Simulation summary

## Ir(111) (clean surface), bis(ethylcyclopentadienyl)ruthenium adsorbed on a full inhibitor layer of aniline (bound by aniline → aniline*; 1.3 per nm²), less one molecule per cell,, 1.59 nm² of surface per supercell
r²SCAN+rVV10 results
shortest adsorbate–surface H–Ir distance (H of the adsorbate, Ir of the surface): 2.57 Å
z(Ru, precursor) − z(top heavy atom, undisturbed layer): 2.7 Å
Bader charge of the adsorbate: -0.02 e